an orthorhombic (Pca2_1) Hf0.5Zr0.5O2(001) ferroelectric capacitor with W(110) electrodes at zero bias (8 cation planes thick, ordered alloy, bcc W strained to fit the film, single domain, polarization counted from cubic fluorite, with Ge in place of all the outermost cations at its top interface, at the bottom electrode) was studied in LDA on r²SCAN+rVV10 geometries (remark: the same calculation in r2SCAN+rVV10 missed its lab check; an interface reacted; includes any change in the interface's bonding), where its ΔφBn on switching P from pointing toward the electrode to pointing away from it equals -0.51 eV.
the CoSi2(001)/Pca2_1-Hf0.5Zr0.5O2(001)/CoSi2(001) junction in short circuit with Si termination of both electrodes (8 cation planes thick, ordered alloy, fluorite-type CoSi2 strained to fit the film, abrupt single-domain model, polarization counted from cubic fluorite, with 1/2 H added for each outermost cation at its top interface, at the top electrode) was studied in RPBE on r²SCAN+rVV10 geometries (remark: the same calculation in r2SCAN+rVV10 missed its lab check; the electrode is strained by up to 5.1%; includes any change in the interface's bonding), where its ΔφBn on switching P from pointing toward the electrode to pointing away from it equals 0.34 eV.
an orthorhombic (Pca2_1) Hf0.5Zr0.5O2(001) ferroelectric capacitor with Ag(111) electrodes at zero bias (8 cation planes thick, ordered alloy, fcc Ag strained to fit the film, abrupt single-domain model, polarization counted from cubic fluorite) was studied in PBEsol with a finer k-mesh on r²SCAN+rVV10 geometries (remark: the same calculation in r2SCAN+rVV10 missed its lab check; includes any change in the interface's bonding), where its ΔφBn on switching P from pointing toward the electrode to pointing away from it equals -0.50 eV.
Within LDA on r²SCAN+rVV10 geometries, a shorted capacitor of polar (Pca21) Hf0.5Zr0.5O2 (111) between Pt(111) electrodes (6 cation planes thick, ordered alloy, fcc Pt strained to fit the film, abrupt single-domain model, polarization counted from cubic fluorite, with 1/2 H added for each outermost cation at its top interface, at the bottom electrode) (remark: the same calculation in r2SCAN+rVV10 missed its lab check; an electrode reconstructed; includes any change in the interface's bonding) is found to have a ΔφBn on switching P from pointing toward the electrode to pointing away from it of 0.06 eV.
Within spin-polarized r²SCAN+rVV10 on geometries relaxed without spin, a Pca2_1 Hf0.5Zr0.5O2(001) ferroelectric capacitor with RuAl(110) top and bottom electrodes in short circuit (8 cation planes thick, ordered alloy, CsCl-type RuAl strained to fit the film, abrupt single-domain model, polarization counted from cubic fluorite, with 1 O added for each outermost cation at its top interface, at the top electrode) (remark: the same calculation in r2SCAN+rVV10 missed its lab check; an electrode reconstructed; includes any change in the interface's bonding) is found to have a ΔφBn on switching P from pointing toward the electrode to pointing away from it of 0.17 eV.
a zero-bias junction of FE Hf0.5Zr0.5O2(001) (Pca2_1) with Ti-terminated TiN(111) on both sides (8 cation planes thick, ordered alloy, rock-salt TiN strained to fit the film, abrupt single-domain model, polarization counted from cubic fluorite, with Zr in place of all the outermost cations at its top interface, at the bottom electrode) was studied in RPBE on r²SCAN+rVV10 geometries (remark: the same calculation in r2SCAN+rVV10 missed its lab check; electrons in the film probably pin an interface's barrier; includes any change in the interface's bonding), where its ΔφBn on switching P from pointing toward the electrode to pointing away from it equals 0.42 eV.